Calculated properties

transition-state theory on optB88-vdW//r2SCAN+rVV10 (no better than guessing on published processes) predicts that the initial uptake of bis(ethylcyclopentadienyl)ruthenium after the inhibitor 1,3-dimethylimidazol-2-ylidene (100 Pa; a layer with a one-molecule gap in each cell wherever it stays) on bare Cu(111) versus methylated amorphous SiO2 (a model of SiOCH), with 2.8 Si-CH3 and 1.4 OH per nm² (p_precursor = 10 Pa) (remark: r2SCAN+rVV10 missed its lab check on sticking probabilities; first steps on ideal surfaces, not a film's selectivity; one patch of a glass that a learned potential made; the slab may have a lower form; this approach missed its lab check on selectivity; uptake on Cu(111) is rough; uptake on SiOCH may be too high) has a log10 of the uptake rate on Cu(111) over that on SiOCH (250 °C) of 2.9 and a log10 of the uptake rate on Cu(111) over that on SiOCH (350 °C) of 1.7.